[DFT-PBE] Mn6Rb2Se7 in C2/m, #12: calculated energy gap = 0.68 eV
[DFT-r2SCAN] NbEuCa2O6 in R3, #146: compression modulus = 120 GPa
[DFT-PBE] Mg5As2O10 in P-1, #2: formation energy = -2.10 eV per atom
[DFT-r2SCAN] Ca2BN5 in Pmmm, #47: calculated energy gap = 2.63 eV
[DFT-PBE] GaCo2Li in Fm-3m, #225: volumetric mass density = 7.10 g/cm³, energy above the lowest-energy combination of other phases = 145 meV per atom, cohesive energy of the solid = 3.60 eV per atom, N(E_F) = 1.37 per eV per atom
[DFT-PBE] NbTa4B4 in Immm, #71: net spin moment = 0.00 μB/atom
[DFT-PBE] Ag2MnHfSe4 in I-42m: calculated smallest valence-to-conduction band separation at the same k-point = 1.50 eV
[DFT-PBE] BiLiS2 in I41/amd, #141: V/N = 21.9 A^3/atom
[DFT-r2SCAN] Co3S2 in R32: V/N = 13.2 A^3/atom
[r2SCAN+U] Ti3Fe4NiO12 in P-1, #2: V/N = 10.4 A^3/atom
[a learned potential, on a structure that the potential relaxed and DFT didn't] Ga4Fe2Li3 in P-3m1, #164: volume after relaxation with a machine-learning interatomic potential instead of DFT = 13.56 A^3/atom, MLFF formation energy E_form of the MLFF-optimised structure without DFT re-optimisation = -0.155 eV per atom, MLIP energy above competing phases (MLIP-relaxed structure, no DFT relaxation) = 121 meV per atom
[r2SCAN+U] SrGdMoO4 in Cmc21: V/N = 14.2 A^3/atom